According to HSE06+D3(BJ), Zr₂Hf₂SeS₄Te₃ (Pm) (remark: doubtful: the cell and its end members may not have kept one structure) has an excess enthalpy over a mechanical mixture of Pm Hf₂Zr₂S₅Te₃ and Pm Hf₂Zr₂Se₅Te₃ of -0.304 meV atom⁻¹.